Calculated properties

Formula, Symmetry, System, Method, Result
SrLiSn, P63/mmc, -, LAK, density of states within about 0.4 eV of the Fermi level 0.139 states/eV per atom
NbWSe2Te2, "P3m1, No. 156", "substitutional arsenic on the selenium site (next to 3 Nb), 1-in-8 replacement", rev-vdW-DF2, density of states within about 0.4 eV of the Fermi level 0.478 states/eV per atom
La4Mg3Zn, "Im-3m, No. 229", -, DFT (PBE), density of states within about 0.4 eV of the Fermi level 1.020 states/eV per atom; shear modulus (Hill average) 21.54 GPa; Young's modulus (Hill average) 53.92 GPa; highest zone-centre vibration of the computed cell 202.8 cm⁻¹; energy of mixing from LaZn and LaMg in the Pm-3m structure 19.66 meV/atom; Poisson's ratio (Hill average) 0.252
C14 Be2Mo, -, -, DFT (PBE), density of states within about 0.4 eV of the Fermi level 0.296 states/eV per atom